DFT results

formula, space group, theory, result
MgIr₂Si, P4/mmm, r2SCAN meta-GGA, λ at the reflectance dip 460 nm; dip reflectivity R_dip 42 %
Ca₅Al₂Si₃O₁₄, C2/c, r2SCAN meta-GGA, "hole mass along the a-axis 1.6 m_e; m*h,b 2.7 m_e"
Na₃Ni₂RuO₆, C2/m, r²SCAN+U, E_hull 0.0 meV per atom; mass per unit volume 5.06 g/cm^3
ZrSe₂S, P2₁/m, r²SCAN+rVV10, elastic stiffness constant C46 0.5 GPa
Rh₂GeSb, Pmc2₁, r2SCAN meta-GGA, occupation n_5s per Sb atom 1.5; occupied Sb 5s band center relative to the Fermi level -10.27 eV; occupation n_5p per Sb atom 3.1; occupied Sb 5p band center relative to the Fermi level -4.19 eV
Nb₁₂RhSn₃, Pmmm, r2SCAN meta-GGA, DOS at the Fermi level (SOC included) 0.85 per eV per atom
LiCaAl3N4, I41/a, r2SCAN meta-GGA, main component Vzz of the EFG tensor at Li 0.25 ×10²¹ V/m²; EFG asymmetry (Li) 0.48; absolute value of eQV_zz/h at the lithium nucleus 0.246 MHz; highest ν_NQR(Li) 0.128 MHz; main component Vzz of the EFG tensor at Ca -3.66 ×10²¹ V/m²; EFG asymmetry (Ca) 0.39
C₁₂H₁₂Cl₂N₄O₄Pd, Cc, r²SCAN+rVV10 shifted to the HSE06 gap, lowest photon energy with direct absorption coefficient α_dir ≥ 1 μm⁻¹ 3.26 eV; calculated optical absorption onset relative to Eg 0.09 eV; lowest photon energy with direct absorption coefficient α_dir ≥ 10 μm⁻¹ 3.61 eV; direct absorption coefficient at 589 nm 0.00 per μm; ideal solar conversion efficiency of a 0.5 micron thick PV cell without phonon-assisted absorption 2.5 %